DFT results

Gd3Ga5O12 garnet, Mn_i; r2SCAN meta-GGA (remark: with the framework broken); binding energy of one added Mn atom -4.52 eV
(11-1) Ga2Si2O7 surface in No. 15; r2SCAN meta-GGA; semilocal ionisation energy 8.41 eV; semilocal electron affinity 3.69 eV
KMgCl3 in Pnma; evGW0; computed band gap 8.65 eV
RbBiO2 in No. 15; r2SCAN meta-GGA; net moment 0.00 μB/atom
Ti5N2 in C2/c, (31-1) surface; DFT (PBEsol); surface energy 2.59 J/m2
Hf3SnO8 in No. 3; r2SCAN meta-GGA; flatness of the equilibrium shape 1.101; share of the equilibrium shape on its main form of face 30 %; sphericity of the equilibrium shape 0.93
LiMg3VO5 in No. 8; r²SCAN+U; bulk modulus 160 GPa
ZnSn7(SCN)8F8 in No. 8; r²SCAN+rVV10; density 3.33 g/cm³; energy above competing phases 276 meV/atom; cohesive energy 4.59 eV/atom
LaCuAl3 in I4mm; r2SCAN meta-GGA; bulk modulus 86 GPa
ZrO2 in No. 29; derived from HSE06, and from the study of self-trapping (r²SCAN, with the carrier's self-interaction removed), with any spin-orbit correction; computed band gap, with any spin-orbit shift, less the depth of the self-trapped electron's level 4.52 eV
MgNiSi2 in No. 11; r2SCAN meta-GGA; shear modulus 49 GPa; Young's modulus 128 GPa
ordered InAs0.25P0.75 in No. 38, gap: HSE06, wavelength: 589, thickness: 500; an independent-particle absorption spectrum (r²SCAN, shifted to HSE06's gap); computed height of the onset of absorption above the band gap 0.07 eV; refractive index at 589 nm 3.51; birefringence at 589 nm 0.013
(103) HfTi2N3 surface in No. 71; r2SCAN meta-GGA; adsorption energy of whole H2O in r2SCAN -0.75 eV
(11-24) NiAs-type TiSb surface in No. 194; DFT (PBEsol); surface energy 1.34 J/m2
La18Ni12O41 in No. 8, Li_i; r²SCAN+U (remark: may include the filling of a band); binding energy of one added Li atom 0.88 eV; voltage for one added Li atom 0.88 V
V2C in Pbcn, (102) surface; r2SCAN meta-GGA; work function 4.72 eV